Cs₂MgIr₈Al₅Ge₂ [#139] / r2SCAN+rVV10 / formation enthalpy -0.7 eV atom⁻¹
CsHf2ZrTiN5 [R3m] / r2SCAN+rVV10 / formation enthalpy -1.7 eV atom⁻¹
AgGaSeS [Cc] / DFT-HSE06 / formation enthalpy -0.6 eV atom⁻¹
BiGaSn₂O₈ [#71] / DFT-r2SCAN / formation enthalpy -1.6 eV atom⁻¹
Sr2HfGeO6 [I4/m] / DFT-r2SCAN / formation enthalpy -3.1 eV atom⁻¹
Y₂Zr₃C₂N₃ [#139] / DFT-r2SCAN / formation enthalpy -1.6 eV atom⁻¹
Sc2CoGa [Fm-3m] / DFT-r2SCAN / formation enthalpy -0.5 eV atom⁻¹
Co₂Cr₃O₁₂ [#60] / DFT-r2SCAN / formation enthalpy -1.6 eV atom⁻¹